At the r2SCAN+rVV10 shifted to the HSE06 gap level, NaSrI₃ in P6̄, No. 174 shows a photon energy at which the direct absorption coefficient reaches 1 μm⁻¹ of 4.76 eV, a theoretical absorption onset relative to the band gap of 0.25 eV, a photon energy at which the direct absorption coefficient reaches 10 μm⁻¹ of 4.90 eV, an α at 589 nm (direct transitions only) of 0.00 per μm and an ideal PCE at 0.5 μm absorber thickness (direct transitions only) of 0.0 %.
At the r2SCAN shifted to the HSE06 gap level, BaTa₂O₆ in P4/mmm, No. 123 shows a photon energy at which the direct absorption coefficient reaches 1 μm⁻¹ of 4.06 eV, a theoretical absorption onset relative to the band gap of 0.41 eV, a photon energy at which the direct absorption coefficient reaches 10 μm⁻¹ of 4.74 eV, an α at 589 nm (direct transitions only) of 0.00 per μm and an ideal PCE at 0.5 μm absorber thickness (direct transitions only) of 0.0 %.